oxygen vacancy (V_O) close to the interface of ZnO(11-20) with amorphous Al<sub>2</sub>O<sub>3</sub>, 0.5 Å into the amorphous Al2O3 from interface 1 / r²SCAN (remark: one site in one model; one charge is only metastable; a lower structure may be missing; the same calculation in HSE06 missed its lab check) / transition level above valence band of ZnO (+2/0) 2.49 eV